Computed values

1. monoclinic Ta2Hf2Mg3S8 (Cm): r2SCAN shear modulus 73 GPa, modulus of elasticity in tension 178 GPa
2. monoclinic ZnGe5As2 (P2): r²SCAN+rVV10 volume per atom 22.5 Å³ per atom
3. monoclinic Mg4LaNaP4 (P2/c): r2SCAN mass density 2.86 g/cm³, energy relative to the most stable decomposition products -26 meV atom⁻¹, E_coh 3.57 eV/atom
4. tetragonal BaCs2Cl4 (I-42d): PBE volume per atom 36.0 Å³ per atom
5. orthorhombic CdHgK2P2 (Ibam): HSE06 calculated band gap 0.80 eV
6. monoclinic As2Te3 (Cm): r²SCAN+rVV10 exfoliation energy 19.3 meV/Å^2
7. monoclinic WCd2MgO6 (C2/m): r²SCANh calculated smallest valence-to-conduction band separation at the same k-point 3.79 eV, mass density 7.69 g/cm³, energy relative to the most stable decomposition products 25 meV atom⁻¹
8. rhombohedral TiMnBa2O6 (R-3m): r²SCAN+U magnetic moment per atom 0.00 μB/atom
9. tetragonal Mo2NbSi6 (I4/mmm), spin-paired calculation: r2SCAN volume per atom 13.8 Å³ per atom
10. orthorhombic Gd2KCl4F3 (Cmmm): r2SCAN magnetic moment per atom 1.40 μB/atom
11. hexagonal Sn2Ga2CaNa (P6_3/mmc): r2SCAN shear modulus 21 GPa, modulus of elasticity in tension 52 GPa
12. BaMnIrO6 (P-31c): r²SCAN+U heat of formation -1.80 eV/atom
13. trigonal HfRb2F6 (P-3m1): r2SCAN optical dielectric constant calculated with r2SCAN 2.13
14. cubic CuF3 (Im-3): r2SCAN largest local moment 1.11 μ_B, saturation magnetization 0.00 T, magnetic energy difference ΔE = E_other − EFM (lowest-energy other order) -226 meV per magnetic atom
15. tetragonal ReTaTi (I4mm): r2SCAN minimum plasma energy ħω_p over all directions 3.67 eV, maximum plasma frequency over all directions 5.68 eV, square root of the Fermi-surface average of v_F² 4.44 10⁵ m/s, resistivity–mean free path product 8.8 10⁻¹⁶ Ω m², product of bulk resistivity and mean free path along the most favourable axis 7.2 10⁻¹⁶ Ω m², worst-axis ρλ product 15.8 10⁻¹⁶ Ω m²
16. Cs2Li2Al3Cl13 (P1): r²SCAN+rVV10 volume per atom 26.3 Å³ per atom